DFT results

With PET-OMat-S (machine-learned potential), we obtain for TiV₅S₆ in P3̄1m a volume per atom of 13.6 Å³/atom. Calculations on In₄PN₃ in P6₃mc with r2SCAN yield a volume per atom of 17.8 Å³/atom. With PBEsol, we obtain for Ca4Au3Bi in R-3m a volume per atom of 24.5 Å³/atom. Calculations on NbTaMo₇ in Fmm2 with HSE06 yield a volume per atom of 15.9 Å³/atom.